First-principles data

- TiAs (P213): HSE06 hybrid DFT density of states within about 0.4 eV of the Fermi energy 0.365 states/eV per atom
- anti-CdI2-type Ti2O: HISS density of states within about 0.4 eV of the Fermi energy 0.236 states/eV per atom
- Y5Ge3 (Fmmm): HSE12s density of states within about 0.4 eV of the Fermi energy 0.756 states/eV per atom
- Sc8As3Te4S (R-3m): HSE06 hybrid DFT density of states within about 0.4 eV of the Fermi energy 0.369 states/eV per atom
- Sc2CrIr5B2 (P4/mbm): r2SCAN meta-GGA density of states within about 0.4 eV of the Fermi energy 0.343 states/eV per atom, spin polarization P close to the Fermi level 65.30 %, maximum site-projected spin moment 2.812 μ_B
- ordered Ba0.5Sr0.25Ca0.25 (F-43m), neutral barium-on-strontium antisite, cell size N_atoms = 32: HSEsol density of states within about 0.4 eV of the Fermi energy 1.223 states/eV per atom
- Sc4CoNi3 (P4/mmm): MS-B86bl density of states within about 0.4 eV of the Fermi energy 0.611 states/eV per atom, spin polarization P close to the Fermi level -0.03 %, maximum site-projected spin moment 0.945 μ_B
- BaMgCu2 (P63/mmc), manganese incorporated on the copper sublattice, site fraction 1/16: DFT (PBEsol) density of states within about 0.4 eV of the Fermi energy 0.583 states/eV per atom, spin polarization P close to the Fermi level -12.11 %, maximum site-projected spin moment 3.755 μ_B
- hexagonal MgB2, yttrium incorporated on the magnesium sublattice, site fraction 1/8: r²SCAN+SOC density of states within about 0.4 eV of the Fermi energy 0.193 states/eV per atom
- Sc2GaSn3 (I41/amd): DFT (PBEsol) density of states within about 0.4 eV of the Fermi energy 0.484 states/eV per atom, Voigt–Reuss–Hill shear modulus 47.88 GPa, VRH Young's modulus 118.1 GPa, elastic tensor component C11 129.9 GPa, elastic tensor component C12 72.96 GPa, elastic tensor component C13 33.98 GPa
- Hf4TaSe5Te5 (P3m1): r²SCAN+D3(BJ) (remark: doubtful: the cell's symmetry or starting geometry may have kept it from a lower structure) density of states within about 0.4 eV of the Fermi energy 0.276 states/eV per atom
- MnAl2 (Fddd), Si substituting for Al, 6.25% Si: DFT-LDA (remark: doubtful: the cells may differ in a second way, such as a distortion that only some of them made, so their differences needn't come from the stated change) density of states within about 0.4 eV of the Fermi energy 0.679 states/eV per atom, spin polarization P close to the Fermi level -14.72 %, cell spin magnetic moment 12.19 μ_B, maximum site-projected spin moment 1.738 μ_B
- UCrC2 (Pnma): r²SCAN+rVV10 density of states within about 0.4 eV of the Fermi energy 0.927 states/eV per atom
- Pt2CuAl (P4/mmm): vdW-DF2 density of states within about 0.4 eV of the Fermi energy 0.216 states/eV per atom
- ScHf5N5 (P-1), carbon incorporated on the nitrogen sublattice (site 2 of 3), site fraction 1/15: vdW-DF-cx density of states within about 0.4 eV of the Fermi energy 0.315 states/eV per atom
- Ca6NiAs2 (P-62m), neutral nickel-on-arsenic antisite, cell size N_atoms = 27: DFT (PBEsol) density of states within about 0.4 eV of the Fermi energy 0.540 states/eV per atom
- TaIr (I41/amd), titanium incorporated on the tantalum sublattice, site fraction 1/18: vdW-DF-cx density of states within about 0.4 eV of the Fermi energy 0.599 states/eV per atom
- ordered PtS0.4Se1.2Te0.4 (P1): HLE17 density of states within about 0.4 eV of the Fermi energy 0.272 states/eV per atom
- BaCo2S3 (Cmcm), N substituting for S (4-fold site), 1 in 12: DFT (PBEsol) density of states within about 0.4 eV of the Fermi energy 0.749 states/eV per atom, spin polarization P close to the Fermi level 6.80 %, cell spin magnetic moment 6.775 μ_B, maximum site-projected spin moment 0.783 μ_B
- InCuGa2O4 (C2/m): r²SCAN+SOC density of states within about 0.4 eV of the Fermi energy 0.098 states/eV per atom
- Nb8RuAl3C4 (Imm2), neutral niobium vacancy (site 2 of 4), cell size N_atoms = 32: r2SCAN meta-GGA density of states within about 0.4 eV of the Fermi energy 0.390 states/eV per atom
- Ir3PtGe4 (Pm): r²SCAN+SOC density of states within about 0.4 eV of the Fermi energy 0.353 states/eV per atom
- CaMg6Cu6 (C2/m), zinc incorporated on the copper sublattice (site 2 of 2), site fraction 1/12: HSEsol density of states within about 0.4 eV of the Fermi energy 0.325 states/eV per atom
- CaAuBi (F-43m), Lu substituting for Ca, 1 in 8: DFT (PBEsol) density of states within about 0.4 eV of the Fermi energy 0.239 states/eV per atom